DFT results

Within DFT-HSE06, the Al_Si-V_Si associate in Si-I (charge -1, spin 1, about D3d symmetry, nucleus: Si with 4 Si at 2.35 to 2.36 Å, 3.96 Å from the atom with the most spin, mean of 12 alike) (remark: the ground state is unsure) is found to have a Voronoi spin population of the atom of 0.019 electrons, a PAW-sphere s spin population of the atom of 0.001 electrons and a PAW-sphere p spin population of the atom of 0.009 electrons.